First-principles data

Crystal	Space group	System	Theory	Remark	Energy of the lowest plasmon for the best-conducting or the mean polarisation [eV]
Cs2AgBr4	I4/mmm	-	r2SCAN, for the best-conducting or the mean polarisation	-	1.27
S2Sn2Ta	R3m, no. 160	wavelength: 633, thickness: 10	PBE, for the best-conducting or the mean polarisation	-	18.15
AlB2-type ScB2	P6/mmm	-	r2SCAN, for the best-conducting or the mean polarisation	-	1.39
SZr2	P6_3/mmc, no. 194	-	r2SCAN+rVV10, for the best-conducting or the mean polarisation	above a zero of ε1 at 0.52 eV that is too damped to count	19.24